Computed values

NiAgPt (Imma), at a pressure of 4.5 GPa; HSE06; density of states within about 0.2 eV of the Fermi level: 0.232 states/eV per atom; spin polarisation near the Fermi level: -10.58 %; largest spin moment on one atom: 0.934 μB
CmSe2 (Fm-3m); PBEsol+U+SOC; density of states within about 0.2 eV of the Fermi level: 0.741 states/eV per atom; largest spin moment on one atom: 6.566 μB; largest orbital moment on one atom, in size: 0.072 μB
Y3CoAl3Si2 (P-62m), +3% shear strain between [0001] and [1-100]; r2SCAN+rVV10; density of states within about 0.2 eV of the Fermi level: 0.263 states/eV per atom; energy relative to the unstrained cell: 5.680 meV/atom; shear stress: 3.251 GPa
NbIr2 (C2/m); HISS; density of states within about 0.2 eV of the Fermi level: 0.608 states/eV per atom
NbW4Mo5 (P4/mmm); r2SCAN+rVV10 (remark: doubtful); density of states within about 0.2 eV of the Fermi level: 0.577 states/eV per atom
FePdS2 (P-6m2), uniaxially strained by -3% along [0001], zero transverse strain; LDA; density of states within about 0.2 eV of the Fermi level: 0.773 states/eV per atom; mean Fermi velocity: 3.125 10⁵ m/s; largest spin moment on one atom: 0.000 μB; energy relative to the unstrained cell: 21.83 meV/atom; uniaxial stress, positive in tension: -17.42 GPa
CrB-type MnB, -1.6% isotropic strain within the (010) plane; vdW-DF2; density of states within about 0.2 eV of the Fermi level: 0.811 states/eV per atom; mean Fermi velocity: 2.273 10⁵ m/s; spin polarisation near the Fermi level: 32.59 %; largest spin moment on one atom: 1.476 μB
Pt4GeTe5 (R-3m), -2.4% biaxial strain in the (11-20) plane; r2SCAN; density of states within about 0.2 eV of the Fermi level: 0.458 states/eV per atom; energy relative to the unstrained cell: 13.90 meV/atom; mean in-plane stress, positive in tension: -4.304 GPa
HfCu4Zn (F-43m), -1.5% uniaxial deformation along [110]; HSE06; density of states within about 0.2 eV of the Fermi level: 0.107 states/eV per atom
Sc3Se2S2 (C2/m), +2% uniaxial deformation along [010]; PBEsol; density of states within about 0.2 eV of the Fermi level: 0.443 states/eV per atom; energy relative to the unstrained cell: 2.498 meV/atom; uniaxial stress, positive in tension: 1.919 GPa
BaLuCuFeO5 (P4mm), +1.5% uniaxial deformation along [110]; PBEsol (remark: not the ground state); density of states within about 0.2 eV of the Fermi level: 0.255 states/eV per atom; spin polarisation near the Fermi level: -6.85 %; largest spin moment on one atom: 3.412 μB; energy relative to the unstrained cell: 2.346 meV/atom; uniaxial stress, positive in tension: 4.131 GPa
TaPd (P4/nmm); r2SCAN; density of states within about 0.2 eV of the Fermi level: 0.502 states/eV per atom; mean Fermi velocity: 4.784 10⁵ m/s; shear modulus (Hill average): 72.29 GPa; Young's modulus (Hill average): 195.5 GPa; elastic constant C11: 271.7 GPa; elastic constant C12: 229.1 GPa
Y4PtAl3 (Pmm2), -1.5% isotropic strain within the (010) plane; PBEsol; density of states within about 0.2 eV of the Fermi level: 0.846 states/eV per atom; energy relative to the unstrained cell: 4.015 meV/atom; mean in-plane stress, positive in tension: -1.842 GPa
MgLu3Rh3Cu2 (Amm2), -1.6% isotropic strain within the (001) plane; PBEsol; density of states within about 0.2 eV of the Fermi level: 0.413 states/eV per atom; energy relative to the unstrained cell: 4.574 meV/atom; mean in-plane stress, positive in tension: -2.641 GPa
Ru4Cu (Immm); r2SCAN; density of states within about 0.2 eV of the Fermi level: 1.004 states/eV per atom
BaSrCuP2 (Cmc21), +2% isotropic strain within the (001) plane; LDA; density of states within about 0.2 eV of the Fermi level: 0.633 states/eV per atom